CdCu<sub>2</sub>SiSeTe<sub>3</sub> in Cm, #8, -3% uniaxial strain along [100], other dimensions held
functional: evGW0@r2SCAN
theoretical min. direct gap: 1.058 eV

Zn<sub>3</sub>BaSi in R3m, #160, on the lattice of BaAu3Si
functional: HSE12s
remark: doubtful
density of states within about 0.2 eV of the Fermi energy: 0.507 states/eV per atom